Simulation summary

With ωB97M-V//ωB97X-D3(BJ), we obtain for CH₂CHO⁻(g) → C₂H₃(g) + O⁻(g) (parent molecule: vinoxy radical) (remark: not checked against measurements) a dissociation energy at 0 K of 5.82 eV. With r²SCAN+rVV10//rev-vdW-DF2, we obtain for SiCl₃CH₃ on Si-terminated C54-TiSi₂(111) (remark: the same calculation in rev-vdW-DF2 missed its lab check on binding energies) a harmonic free energy of adsorption at 10 Pa (200 °C) of 0.81 eV, a harmonic free energy of adsorption at 10 Pa (300 °C) of 1.05 eV and a harmonic free energy of adsorption at 10 Pa (400 °C) of 1.29 eV.